{"compound": "a regular Si-Si bond with added N near the interface of Si4O5N2 on Si(001)", "system": "0.1 Å into the amorphous Si4O5N2 from interface 2", "method": "hybrid DFT (HSE06)", "remark": "one site in one model; this method missed its lab check", "isotropic 29Si hyperfine splitting constant of the atom bearing the most spin density, in the 0 charge state [MHz]": -345.2}
{"compound": "an O vacancy with added 2 H near the interface of SiO2 on 4H-SiC(11-20)", "system": "0.6 Å into the amorphous SiO2 from interface 1", "method": "hybrid DFT (HSE06)", "remark": "one site in one model; this method missed its lab check", "isotropic 29Si hyperfine splitting constant of the atom bearing the most spin density, in the -1 charge state [MHz]": -665.2}